Calculations on CsLiMgO2 (C2/m) with HSE yield a softest optical mode frequency at q = 0 (negative if unstable) of 34.44 1/cm.
With HSE, we obtain for ZrSnSi2O7 (C2) (on the lattice of SnZrGe2O7) a softest optical mode frequency at q = 0 (negative if unstable) of -41.23 1/cm.
Calculations on Pt2Cu2Ti (I4/mmm) with GGA-PBEsol yield a softest optical mode frequency at q = 0 (negative if unstable) of 106.5 1/cm.
With r2SCAN+D3(BJ)-ATM, we obtain for IrNaS2 (R-3m) a softest optical mode frequency at q = 0 (negative if unstable) of 133.7 1/cm, an average high-frequency dielectric constant of 8.567 and a n_avg (long-wavelength limit, mean over directions) of 2.927.
With r²SCAN, we obtain for NbNi3 (Pmmn) (-1.6% biaxial strain in the (010) plane) a softest optical mode frequency at q = 0 (negative if unstable) of 151.1 1/cm.
With r²SCAN, we obtain for Hg3La2Sr (P4/mmm) (+1.5% shear strain between [100] and [001]) a softest optical mode frequency at q = 0 (negative if unstable) of 39.00 1/cm.
With HSE, we obtain for Cu3Cr (Fm-3m) (remark: not the ground state) a softest optical mode frequency at q = 0 (negative if unstable) of 144.6 1/cm.
With PET-OMAD-S (machine-learned potential), we obtain for SrMg2InZn (I4mm) a softest optical mode frequency at q = 0 (negative if unstable) of 85.14 1/cm.
Calculations on Ru2Cu2Zn3Cd (Fmmm) with HSE yield a softest optical mode frequency at q = 0 (negative if unstable) of 58.92 1/cm.
Calculations on lead tetrachloride (PbCl4) (I-42m) (at 6 GPa) with rVV10 yield a softest optical mode frequency at q = 0 (negative if unstable) of 51.60 1/cm.
With GGA-PBEsol, we obtain for Al4MgAs4Se (R3m) a softest optical mode frequency at q = 0 (negative if unstable) of 37.99 1/cm, an average high-frequency dielectric constant of 8.576, a n_avg (long-wavelength limit, mean over directions) of 2.929 and a refractive index difference ne − no of -0.067.
Calculations on Pd2SrSiP (I4mm) with SevenNet-0 (machine-learned potential) yield a softest optical mode frequency at q = 0 (negative if unstable) of 62.75 1/cm.